DFT results

Task: estimate the DFT-HSE06 result for interstitial Hf in monoclinic HfO2 (P21/c) (charge -1, spin 1/2, about C1 symmetry, nucleus: Hf with 7 O at 2.04 to 2.25 Å, 5.16 Å from the atom with the most spin) (remark: hardly checked against measurements for such a metal; the orbital term is left out, and may be large; the isotropic part lacks core polarization).
Answer: smallest-magnitude principal value of the ¹⁷⁷Hf hyperfine tensor 19.0 MHz, hafnium-177 hyperfine interaction tensor eigenvalue with the middle absolute value 19.5 MHz and ¹⁷⁷Hf HFC principal value A_ii (greatest in magnitude) 20.6 MHz

Q: What does r²SCAN+rVV10//rev-vdW-DF2 give for the reaction Al(dmap)(CH3)2* → Al(dmap)(CH3)* + CH3* on Al-terminated θ-CuAl2(001) (dmap: 1-dimethylamino-2-propoxide) (remark: the same calculation in rev-vdW-DF2 missed its lab check)?
A: The E_a from the adsorbed reactant is 0.30 eV and the transition-state level on the energy profile, with the gas-phase reactant as zero is -1.49 eV.

Task: estimate the r²SCAN-D4//ωB97X-D3(BJ) result for gaseous MoCp2(NH2)2 (name: diamidobis(cyclopentadienyl)molybdenum) (remark: not checked against measurements).
Answer: VIE 6.13 eV and first adiabatic ionization energy (cation relaxes to a rearranged structure) 5.89 eV

Task: estimate the LAK on r²SCAN geometries result for an O atom (bonded to 1 In, 1 Ga and 1 Zn; to 2 In and 1 Zn without the defect; 1.87 Å from the defect) at interstitial H (charge -1; as a hydroxyl; nearest metals Zn at 2.3 Å, Zn at 2.6 Å, Zn at 2.6 Å, In at 2.7 Å and Zn at 2.9 Å) in InGaZnO₄ quenched into the amorphous state at 3 K ps⁻¹ (remark: such values missed their lab check; a learned potential made the glass; metals trap two of the electrons, and in HSE06 such forms are almost never as stable as charge +1; includes a lasting rearrangement of the glass).
Answer: oxygen-17 quadrupolar coupling C_Q 2.46 MHz

Q: What does r²SCAN+rVV10//rev-vdW-DF2 give for dissociation of adsorbed Mo(CH₂CHCCH₂) into Mo* and CH₂CHCCH₂* on Mo(110) (remark: the same calculation in rev-vdW-DF2 missed its lab check; a bond is so stretched that an adsorbate may be little more than its pieces)?
A: The E_a from the adsorbed reactant is 0.26 eV.

Task: estimate the rev-vdW-DF2 result for the band of the bend of OH bonded to Si (the 3rd highest in wavenumber of 4 such; one mode per cell) at the reacting site after the step O-H* + O-MoCl4* → (O)2MoCl3* + HCl (earlier: MoCl5 binds at O-H and loses Cl as HCl) on amorphous SiO₂ with 4.1 OH/nm² (simulation cell of 1.5 nm²) (remark: not checked against measurements; one small patch, and a learned potential made the glass; the product may have lower forms).
Answer: I_IR per cell (E ⊥ surface) 20 km/mol

Task: estimate the DFT (LDA) result for La-doped wurtzite Al₀.₇₅Sc₀.₂₅N with La on 8.33% of cation sites ((0001) film, ε_xx = ε_yy = +3%, single SQS cell (Al₃₂Sc₁₂La₄N₄₈), single ferroelectric domain) (remark: the same calculation in r2SCAN+rVV10 missed its lab check).
Answer: clamped-film piezoelectric coefficient d33,f along the film normal 22.42 pm/V

Task: estimate the PBEsol ΔSCF on r²SCAN+rVV10 geometries result for a surface Ru atom (bonded to H, O and 9 Ru; 1.1 Å below the adsorbate-free surface's top heavy atom; one of 2 alike) beside adsorbed atomic H on (2×2)-O/Ru(0001) (0.25 ML, hcp hollow) (adsorbate coverage of 0.99 per nm²).
Answer: ruthenium 3d5/2 electron binding energy below the Fermi level after calibration against a single experimental peak 280.05 eV and E_B(Ru 3d5/2) − E_B(substrate Ru 3d5/2) 0.06 eV

Task: estimate the r²SCAN with HSE06 band edges result for carbon at the nitrogen position in 2H-AlN (remark: a charge may not be stable; an unsure finite-size correction; the host's gap may be too narrow; this method missed its lab check).
Answer: transition level (+/5+) above E_v 0.12 eV and transition level (+/5+) below E_c 5.48 eV

Task: estimate the LAK on r²SCAN geometries result for a Zn atom (neighbours O at 1.90, 1.96, 1.98 and 2.05 Å; nearest metal Zn at 2.84 Å; 4.66 Å from the defect) at interstitial H (charge 0; as H on metal; nearest metals Zn at 1.6 Å, In at 2.2 Å, Ga at 2.5 Å, Ga at 3.1 Å and Ga at 3.2 Å) in In-Ga-Zn oxide (amorphous, 1:3:2 metal atomic ratio) (remark: a learned potential made the glass; the structure isn't a minimum in HSE06; this form is never the stable one in HSE06).
Answer: atomic s spin population ρ_s in the PAW sphere -0.004 electrons, p-projected spin density integrated over the atomic PAW sphere -0.003 electrons and d-projected spin population within the atomic PAW sphere 0.043 electrons

Task: estimate the binary-encounter-Bethe (BEB) theory on Hartree-Fock orbitals with an ωB97M-V threshold result for gaseous PH2(iPr) (name: isopropylphosphine) (remark: not checked against measurements).
Answer: maximum total electron-impact ionization cross section 12.4 Å² and incident electron energy at maximum ionization cross section 70 eV

Q: What does transition-state theory on HSE06-D3(BJ)//r²SCAN+rVV10 give for MoO2Cl2 adsorbed on a full inhibitor layer of 2,2,6,6-tetramethyl-3,5-heptanedione (enol) (bound by Hthd + OH* → C11H19O2* + H2O; 1.8 per nm²), less one molecule per cell, on amorphous Al₂O₃ with 7.2 OH/nm² (supercell area of 1.11 nm²) (remark: not checked against measurements; one patch of a glass that a learned potential made; the slab has a lower form; with estimated vibrations)?
A: The Arrhenius desorption activation energy of the intact molecule at 400 °C is 1.79 eV, the lg(k_des/s⁻¹), molecular desorption, T = 250 °C is 0.4, the lg(k_des/s⁻¹), molecular desorption, T = 400 °C is 4.3 and the lg(k_des/s⁻¹), molecular desorption, T = 550 °C is 6.7.

Q: What does r²SCAN+rVV10 give for acetylacetone (enol) adsorbed on a free monolayer of MoS2, with one top S in 16 missing (molecular adsorbate, areal density 0.72 nm⁻²)?
A: The smallest interatomic distance between non-bonded adsorbate C and surface S atoms is 3.38 Å.

Q: What does RPBE//rev-vdW-DF2 give for SiI₃CH₂CHCH₂(ads) on PtSi(011) (b < a < c setting) with outermost Si layer (remark: the same calculation in rev-vdW-DF2 missed its lab check)?
A: The E_ads (negative if bound) is -0.56 eV and the formation energy with CH₄(g), SiH₄(g), HI(g) and H₂(g) as reference species is 0.92 eV.

Q: What does transition-state theory on CCSD(T)//PBE0-D3(BJ) with Lindemann falloff give for the gas-phase reaction Al(CH3O)I2 → AlHI2 + HCHO (remark: the same calculation in ωB97M-V missed its lab check on main-group rates; the saddle lies below the separated products)?
A: The log10 of the rate constant in s⁻¹ at 300 °C in 100 Pa of N₂ is -4.3.

Task: estimate the a collision-limit estimate on PBE0-D3(BJ) result for the gas-phase reaction TeH(SH) → TeH + SH (remark: not checked against measurements; spin-orbit coupling is treated only roughly).
Answer: log10 k_∞ (s⁻¹), upper bound, 200 °C -7.6, log10 k_∞ (s⁻¹), upper bound, 300 °C -3.5 and log10 k_∞ (s⁻¹), upper bound, 400 °C -0.6

Task: estimate the DFT-r2SCAN result for an interstitial N2 molecule in amorphous In-Ga oxide (In:Ga = 1:2) (mean over sites beside voids, Fermi level at the conduction band minimum, against N2 gas) (remark: a learned potential made the glass; not checked against measurements; without dispersion).
Answer: E^f (q = 0) 1.51 eV

Q: What does r²SCAN-D4//PBE0-D3(BJ) give for the gas-phase reaction Sr(NEtMe)2 → SrH(NEtMe) + MeN=CHMe (remark: not checked against measurements)?
A: The reaction enthalpy at 298 K is 154.3 kJ/mol.

Q: What does r²SCAN ΔSCF give for a Ti atom (bonded to 5 N at 2.05 to 2.16 Å; 2.1 Å from the defect's centre; in the electrode's outer plane) at an O vacancy (2.0 Å into the monoclinic HfO2(010) from the electrode's outer plane) in a stack of TiN(001)/m-HfO₂(010)/TiN(001) stack (remark: atoms' shifts narrowly missed their lab check; one small model of the interface; the stack has a lower, rebuilt form)?
A: The Ti 2p3/2 CEBE (zero at E_F, scale calibrated to one measured line) is 454.87 eV and the Ti 2p binding energy shift with respect to the average peak position within the electrode without the defect is -0.22 eV.

Q: What does r²SCAN+rVV10 give for polar orthorhombic (Pca21) Hf0.5Zr0.5O2 with V on 6.25% of the cation sites and N on 3.12% of the anion sites (stress-free, one quasi-random Hf15Zr15V2O62N2 cell, uniform polarization reversal with oxygen crossing the cation planes, through Pbcm) (remark: this method missed its lab check; real films switch at far lower fields)?
A: The intrinsic coercive field for forward switching, from the steepest slope of the energy path is 14.5 MV/cm and the intrinsic coercive field from max. dE/dP along the path, backward switching is 14.5 MV/cm.

Q: What does r²SCAN+rVV10 with PBEsol's Born charges and ε∞ give for Hf-doped Sr₃Ti₂O₇ (Ruddlesden-Popper phase, 2 Ti replaced per 2 formula units) (lowest arrangement found, stress-free, space group Cc, the ideal Ruddlesden-Popper cell's axes a ≤ b, single domain at 0 K and fixed strain) (remark: this method missed its lab check; the cell is polar, so this may be a frozen ferroelectric's response)?
A: The lowest principal value of the static dielectric constant κ is 19.6, the intermediate principal value of the static permittivity tensor is 65.3 and the static relative permittivity ε_r (maximum principal value) is 90.1.

Q: What does DFT-HSE06 give for O vacancy with added S near the amorphous HfO₂/amorphous InGaZnO₄ interface (0.8 Å from interface 1 on the amorphous InGaZnO₄ side) (remark: one site in one model; one charge is only metastable; the glass itself may hold the carrier; the passivant doesn't stay bonded at the defect; includes a wider rearrangement of the stack; this method missed its lab check)?
A: The Fermi level above the amorphous InGaZnO₄ VBM at which charge states +4 and +3 have equal formation energy is 3.12 eV.

Q: What does rev-vdW-DF2 give for the CH₃CH/Co(0001) adsorption system?
A: The nearest-neighbour C_ads–Co_surf distance is 1.95 Å, the nearest-neighbour H_ads–Co_surf distance is 1.65 Å, the longest intra-adsorbate C-H bond length is 1.21 Å and the r(C–C) within the adsorbate is 1.52 Å.

Q: What does ωB97M-V//r²SCAN+rVV10 with a CCSD(T) cluster correction give for the reaction SiH4(g) + H* → SiH3* + H2(g) (exchange with a surface group; the molecule's Si atom gives one of its own H atoms to the leaving group, and takes the surface's) at a surface Si atom at a step's edge on hydrogen-terminated 4H-SiC (0001̄) with bilayer-height steps (surface supercell of 2.62 nm²) (remark: not checked against measurements)?
A: The binding energy before reaction (negative if bound) is -0.25 eV, the reaction energy from separated reactants to separated products is 0.22 eV, the product-complex energy relative to the separated reactants (products adsorbed, not yet desorbed) is 0.19 eV and the desorption energy of the gas-phase product is 0.03 eV.

Task: estimate the DFT-r2SCAN result for F_i defect in amorphous In-Zn oxide, cation ratio In:Zn = 2:1 (fluoride site at q = -1, F–In bond lengths 2.08 and 2.10 Å, Fermi level at the CBM, referenced to ½F₂) (remark: a learned potential made the glass; not checked against measurements; one site in one model).
Answer: E^f (q = -1) -2.68 eV

Task: estimate the r²SCAN+rVV10 result for Si₂H₆ adsorbed on an amorphous Si₃N₄ surface carrying 4.3 NH₂ and 4.3 NH groups per nm² (molecular adsorbate, areal density 0.86 nm⁻²) (remark: one small patch, and a learned potential made the glass; the surface is metastable, as it has a lower form).
Answer: smallest interatomic distance between non-bonded adsorbate Si and surface N atoms 3.07 Å, maximum adsorption-induced Si–H bond length change 0.017 Å and maximum change in Si–Si bond length upon adsorption -0.002 Å

Task: estimate the RPBE ΔSCF on r²SCAN+rVV10 geometries result for a Br atom (bonded to Hf, and to Cu of the surface; one of 2 alike) of intact adsorbed HfBr4 on clean (111) surface of copper (adsorbate coverage of 1.14 per nm²) (remark: its lab check passed, but had no case like this).
Answer: bromine 3d5/2 electron binding energy below the Fermi level after calibration against a single experimental peak 69.06 eV

Task: estimate the r²SCAN molecular dynamics result for one impact of a neutral 15 eV Ar atom on bare Si(100), with buckled dimers (p(2×2)) (incident along the normal, aimed at a point 0.1 Å from the middle of the widest gap between the top atoms, on a line that passes 2.00 Å from Si 1.4 Å below the top and 0.10 Å from Si 2.7 Å below the top, slab at 0 K, at the moment of the greatest force on the projectile) (remark: one trajectory, not a mean).
Answer: total force on the impinging particle 11.9 eV/Å, projectile–Si nearest-neighbor distance 1.82 Å, vertical distance of the projectile below the host's top atom (negative above it) 1.14 Å and kinetic energy of the projectile 2.66 eV

Task: estimate the ωB97X-D3(BJ) result for the gas-phase reaction HfCpCl3 + SiF(OSiH3)3 → HfCpCl2F + SiCl(OSiH3)3 (second reactant: a molecular model of a fluoride; surface modeled: silica) (remark: another of the model's groups binds in the highest saddle, which may lie too low).
Answer: S(TS) − S(separated reactants) at 298 K and 1 bar on the singlet spin surface -252.3 J/(mol K) and ΔE_ZPE (singlet TS minus separated reactants) 6.8 kJ/mol

Task: estimate the ωB97M-V/SMD//B3LYP-D4 result for the aqueous cleavage of the Sn-O bond of Sn(OH)3-OSi(OH)3 (a cluster model of a silicate of Sn) by H2O2 (keeping its O-O bond) (3 further explicit waters, etchant at 1 mol/L, a path on which the metal first binds the new group) (remark: this method missed its lab check; includes the metal's uptake of water; the metal may hold too few waters; forms with a further bridge, which can be much lower, were left out).
Answer: electronic energy ΔE of the prereaction complex referenced to the free reactants -116.1 kJ/mol, electronic energy of transition state 1 (tin–oxygen bond formation) referenced to the infinitely separated reactants -86.8 kJ/mol, electronic energy of the first intermediate (bond intact, new non-water ligand on the metal) relative to the separated reactants -102.2 kJ/mol, electronic energy of the second saddle point (2 H transferred) relative to the separated-reactant asymptote -72.0 kJ/mol, E_el(INT2) − E_el(separated reactants) with the bond intact and a new non-H2O ligand on the metal -87.6 kJ/mol and electronic energy of TS3 (Sn-O bond cleavage) relative to the separated reactants -66.8 kJ/mol

Q: What does DFT-r2SCAN give for a Zn atom (bonded to 4 O; 3.49 Å from the defect) at an O vacancy holding two H (charge 0; as two H on metals; the missing O was bonded to 3 In; nearest metals In at 2.0 Å, In at 2.3 Å, In at 2.8 Å, Zn at 3.5 Å and Zn at 3.6 Å) in amorphous In-Zn mixed oxide with a molar In-to-Zn ratio of 1:5 (remark: such values missed their lab check; a learned potential made the glass)?
A: The ⁶⁷Zn NQCC (C_Q) is -16.9 MHz and the quadrupole asymmetry parameter η is 0.63.

Task: estimate the r²SCAN+rVV10 + SOC result for Ni_Mo defect in a free-standing 2H-MoTe₂ monolayer (remark: such values missed their lab check).
Answer: acceptor level (-/0) above E_v 0.66 eV, acceptor level (-/0) below E_c 0.38 eV, (0/-1) charge transition level relative to the vacuum level -4.29 eV, double acceptor level (2-/-) above E_v 1.35 eV, double acceptor level (2-/-) below E_c -0.32 eV and (-1/-2) charge transition level relative to the vacuum level -3.59 eV